Computed values

Q: What does r²SCAN give for Zn4Pd8Sr (space group I4/mmm, no. 139)?
A: The ratio of absorption cross-section to particle volume for a small sphere suspended in water at wavelengths of 400 to 700 nm is 18 μm²/μm³ and the ratio of absorption cross-section to particle volume for a small sphere suspended in water at wavelengths of 700 to 1350 nm is 6.1 μm²/μm³.

Task: estimate the r²SCAN result for CoFe8 (space group I4/mmm, no. 139).
Answer: ratio of absorption cross-section to particle volume for a small sphere suspended in water at wavelengths of 400 to 700 nm 15 μm²/μm³ and ratio of absorption cross-section to particle volume for a small sphere suspended in water at wavelengths of 700 to 1350 nm 6.3 μm²/μm³

Q: What does r²SCAN give for Al2MgSc (space group Cmcm, no. 63)?
A: The ratio of absorption cross-section to particle volume for a small sphere suspended in water at wavelengths of 400 to 700 nm is 13 μm²/μm³ and the ratio of absorption cross-section to particle volume for a small sphere suspended in water at wavelengths of 700 to 1350 nm is 4.9 μm²/μm³.

Q: What does r²SCAN give for InAu2Ti2 (space group P4/mbm, no. 127)?
A: The ratio of absorption cross-section to particle volume for a small sphere suspended in water at wavelengths of 400 to 700 nm is 15 μm²/μm³ and the ratio of absorption cross-section to particle volume for a small sphere suspended in water at wavelengths of 700 to 1350 nm is 4.3 μm²/μm³.

Task: estimate the r²SCAN result for InIrSc (space group P-62m, no. 189).
Answer: ratio of absorption cross-section to particle volume for a small sphere suspended in water at wavelengths of 400 to 700 nm 12 μm²/μm³ and ratio of absorption cross-section to particle volume for a small sphere suspended in water at wavelengths of 700 to 1350 nm 7.5 μm²/μm³

Task: estimate the r²SCAN result for AuSc2YN (space group P4/mmm, no. 123).
Answer: ratio of absorption cross-section to particle volume for a small sphere suspended in water at wavelengths of 400 to 700 nm 18 μm²/μm³ and ratio of absorption cross-section to particle volume for a small sphere suspended in water at wavelengths of 700 to 1350 nm 7.4 μm²/μm³

Task: estimate the r²SCAN result for ScSi3 (space group Cmcm, no. 63).
Answer: ratio of absorption cross-section to particle volume for a small sphere suspended in water at wavelengths of 400 to 700 nm 12 μm²/μm³ and ratio of absorption cross-section to particle volume for a small sphere suspended in water at wavelengths of 700 to 1350 nm 4.4 μm²/μm³

Task: estimate the r²SCAN result for SrCaLa2Pt (space group P4/mmm).
Answer: ratio of absorption cross-section to particle volume for a small sphere suspended in water at wavelengths of 400 to 700 nm 32 μm²/μm³ and ratio of absorption cross-section to particle volume for a small sphere suspended in water at wavelengths of 700 to 1350 nm 7.0 μm²/μm³

Task: estimate the r²SCAN result for InZnAg (space group P3m1, no. 156).
Answer: ratio of absorption cross-section to particle volume for a small sphere suspended in water at wavelengths of 400 to 700 nm 6.4 μm²/μm³ and ratio of absorption cross-section to particle volume for a small sphere suspended in water at wavelengths of 700 to 1350 nm 2.0 μm²/μm³

Q: What does r²SCAN+rVV10 give for Bi4AuRh3Sr2 (space group P-4m2, no. 115)?
A: The ratio of absorption cross-section to particle volume for a small sphere suspended in water at wavelengths of 400 to 700 nm is 25 μm²/μm³ and the ratio of absorption cross-section to particle volume for a small sphere suspended in water at wavelengths of 700 to 1350 nm is 7.2 μm²/μm³.

Task: estimate the r²SCAN result for Ga5Ni2La (space group Immm, no. 71).
Answer: ratio of absorption cross-section to particle volume for a small sphere suspended in water at wavelengths of 400 to 700 nm 14 μm²/μm³ and ratio of absorption cross-section to particle volume for a small sphere suspended in water at wavelengths of 700 to 1350 nm 5.3 μm²/μm³

Task: estimate the r²SCAN result for Sr2AuZn3 (space group Fmmm).
Answer: ratio of absorption cross-section to particle volume for a small sphere suspended in water at wavelengths of 400 to 700 nm 28 μm²/μm³ and ratio of absorption cross-section to particle volume for a small sphere suspended in water at wavelengths of 700 to 1350 nm 6.6 μm²/μm³